Calculations on the reaction CCHC* → CHC* + C* on Ru(0001) with rev-vdW-DF2 (remark: this method missed its lab check) yield an energy barrier for the surface reaction from the adsorbed initial state of 0.91 eV.